DFT results

bond scission of adsorbed SiCl3CH3 that gives CH3* and SiCl3* on the Si-terminated (111) surface of NiSi2 / harmonic transition-state theory on RPBE//rev-vdW-DF2 (remark: the reactant is unbound in this method, so this means little) / lg(k_fwd/s⁻¹) at 200 °C -4.2 / lg(k_fwd/s⁻¹) at 300 °C -1.2 / lg(k_fwd/s⁻¹) at 400 °C 0.9
CH3C(CH2)N* fragmentation step giving CH3CN* + CH2* on a NiSi(111) slab with an Ni/Si mixed termination / harmonic transition-state theory on RPBE//rev-vdW-DF2 (remark: the surface itself rearranges) / lg(k_fwd/s⁻¹) at 200 °C -4.1 / lg(k_fwd/s⁻¹) at 300 °C -1.1 / lg(k_fwd/s⁻¹) at 400 °C 1.0 / log10 of the site-normalized backward rate constant in s⁻¹ at unit coverages, 300 °C 0.4
the reaction HCOO* → CO2* + H* on Ir(211) / harmonic transition-state theory on r2SCAN+rVV10//rev-vdW-DF2 (remark: the same calculation in rev-vdW-DF2 missed its lab check on barriers; a much lower path may exist) / lg(k_fwd/s⁻¹) at 200 °C 1.5 / lg(k_fwd/s⁻¹) at 300 °C 3.6 / lg(k_fwd/s⁻¹) at 400 °C 5.0 / log10 of the site-normalized backward rate constant in s⁻¹ at unit coverages, 300 °C 3.1
AlCl3F(ads) → AlCl2F(ads) + Cl(ads) on IrAl(110) with mixed Al/Ir termination / harmonic transition-state theory on optB88-vdW//rev-vdW-DF2 (remark: the same calculation in rev-vdW-DF2 missed its lab check on barriers) / lg(k_fwd/s⁻¹) at 200 °C 6.7 / lg(k_fwd/s⁻¹) at 300 °C 7.8 / lg(k_fwd/s⁻¹) at 400 °C 8.5 / log10 of the site-normalized backward rate constant in s⁻¹ at unit coverages, 300 °C 4.0